Task: estimate the the study of adsorption in HSE06 (starting from r2SCAN+D4's structures) result for the (0001) surface of AgBi₄Te₇ (No. 164).
Answer: adsorption energy E_ads of CO calculated with the HSE06 hybrid functional 0.00 eV

Task: estimate the the study of adsorption in HSE06 (starting from r2SCAN's structures) result for the (100) surface of MgZnSe2 (Pmn21) (slab: large).
Answer: adsorption energy E_ads of CO calculated with the HSE06 hybrid functional -0.40 eV